We ran r²SCAN on a neutral Ta-on-Mg antisite defect (TaMg) in Ir3Mg2Ta2 (R-3m, #166) (28 atoms per supercell) and found that its density of states within about 0.4 eV of the Fermi level is 0.356 states/eV per atom.
We ran DD-r2SCANH on a neutral He interstitial in Sr2Bi2O2Te3 (C2/m) (27-atom cell) and found that its calculated widest gap near the Fermi level is 1.386 eV and its calculated gap between filled and empty levels is 1.386 eV.
When AsBr2IZn3 (Pm, #6) is calculated with r2SCAN+SOC, the calculated widest gap near the Fermi level is 1.849 eV and the calculated gap between filled and empty levels is 1.849 eV.
When Ge substituting for Nb in Nb2O5 (P-1) (1 in 8) is calculated with LDA (remark: doubtful: it includes the strain energy of another functional's geometry), the substitution energy is 6.63 eV.
When a neutral Li interstitial defect (Li(i)) in AmCl3 (P63/m, #176) (24 atoms per supercell) is calculated with PBEsol (remark: doubtful), the density of states within about 0.4 eV of the Fermi level is 1.640 states/eV per atom and the spin polarisation near the Fermi level is 100 %.
We ran r2SCAN+rVV10 on a (11-20) slab of Co2LaRu (R3m, #160) (6.2 Å slab) and found that its density of states within about 0.2 eV of the Fermi level is 0.654 states/eV per atom, its spin polarisation near the Fermi level is -21.00 % and its largest spin moment on one atom is 2.077 μB.
When HgMg3Se4 (P-43m, #215) is calculated with PBEsol, the mean electron mass is 0.13 electron masses.
We ran PET-OMAD-S (machine-learned potential) on a (001) slab of GeSc3Te2 (Fddd, #70) (18.0 Å slab) and found that its surface energy is 1.43 J/m².
We ran r2SCAN+rVV10 on Hf3MnSc3SeTe (P-6, #174) and found that its density of states within about 0.4 eV of the Fermi level is 0.731 states/eV per atom, its spin polarisation near the Fermi level is 3.07 % and its largest spin moment on one atom is 2.505 μB.
We ran PBEsol on Ga substituting for Zn (next to 4 Ru and 8 Zn) in RuAg2Zn5 (C2/m) (1 in 20) (remark: doubtful: the average over energy may be far from the value at the Fermi level itself, and can even change the other way) and found that its density of states within about 0.4 eV of the Fermi level is 0.371 states/eV per atom.
When neutral interstitial K (K(i)) in BrK5O2Pd (P4/mmm, #123) (36-atom simulation cell, with respect to the elemental phases) is calculated with HSE06 (remark: doubtful: it includes the strain energy of another functional's geometry), the defect formation energy is 1.17 eV.
When Mg-site Li (LiMg) in MgO3Zn2 (P21/m, #11) (site fraction 1/4) is calculated with r²SCAN, the net spin moment of the cell is 0.983 μB and the largest spin moment on one atom is 0.096 μB.